Simulation summary

GaSb [F$\bar{4}$3m], Cu_i at a (110) anti-phase boundary (APB), defect charge of +1 | r2SCAN (VASP) (remark: not checked against measurements) | segregation energy (on the lowest site in the fault, negative if bound) -0.067 eV
S_Ir defect 0.8 Å beneath the Si-terminated (011) surface of IrSi, indexed with b < a < c, S off-site after relaxation | RPBE on rescaled rev-vdW-DF2 geometries (remark: the same calculation in rev-vdW-DF2 missed its lab check on pure metals; reference state: a whole plane shifted sideways, so it may depend on the slab's size) | segregation energy (from the like site 3.5 Å deep, negative if this site is favored) -1.62 eV
substitutional Hf at a top-layer Ni site of the Ni-terminated δ-Ni$_2$Si(100) surface, lattice constants ordered b < a < c | BEEF-vdW on rescaled rev-vdW-DF2 geometries (remark: the same calculation in rev-vdW-DF2 missed its lab check on pure metals) | segregation energy (from the like site 4.4 Å deep, negative if this site is favored) -0.22 eV
Ge in place of one Al atom 2.9 Å below the Al-terminated NiAl(100) surface | rev-vdW-DF2 (remark: this method missed its lab check on pure metals) | segregation energy (from the like site 5.7 Å deep, negative if this site is favored) 0.05 eV
Rh [Fm-3m], Ti on Rh's site at the top of the slip by 1/6[11-2] on (111) | RPBE on r2SCAN geometries (remark: not checked against measurements) | segregation energy (on the site nearest the fault plane, negative if bound) 0.012 eV | segregation energy (on the lowest site near the fault, negative if bound) -0.119 eV
MoSi2 [I4/mmm], Ga on Si's site at the stacking fault on (110), with a shift of 1/4[1-11] | r2SCAN meta-GGA (remark: not checked against measurements) | segregation energy (on the site nearest the fault plane, negative if bound) -0.099 eV
Au [Fm-3m], P on Au's site at the top of the slip by 1/6[11-2] on (111) | r2SCAN meta-GGA (remark: not checked against measurements; a lower structure may be missing) | segregation energy (on the site nearest the fault plane, negative if bound) -0.095 eV | change in the fault energy per 1% of sites (estimated for a dilute random solution) -4.5 mJ/m²
InP [F-43m], interstitial Na at the antiphase boundary on (110), after sliding sideways from the ideal structure, charge +1 | HSE06 on r2SCAN geometries (remark: not checked against measurements; the reference site may not be converged) | segregation energy (on the lowest site in the fault, negative if bound) 0.156 eV | segregation energy (on the lowest site near the fault, negative if bound) 0.076 eV
Ge [Fd$\bar{3}$m], Ni interstitial at the (111) coherent twin boundary, defect charge of 0 | HSE06 on r2SCAN geometries (VASP) (remark: not checked against measurements) | segregation energy (on the lowest site in the fault, negative if bound) -0.118 eV
SiC [P6$_3$mc], Cu interstitial at a 1SSF(4,2) on (0001), 6H polytype, Zhdanov notation read towards the Si face, charge state +1 | r2SCAN meta-GGA (remark: not checked against measurements) | segregation energy (on the lowest site in or beside the fault, negative if bound, from the side of the polar fault on which the guest's energy is lower) -0.003 eV
Cu [Fm$\bar{3}$m], Cu-site Pb at the (111) ISF | r2SCAN meta-GGA (remark: not checked against measurements) | segregation energy (on the site nearest the fault plane, negative if bound) -0.099 eV
C [Fd-3m], Sn on C's site at the coherent twin boundary on (111), charge 0 | HSE06 on r2SCAN geometries (remark: not checked against measurements) | segregation energy (on the site nearest the fault plane, negative if bound) -0.466 eV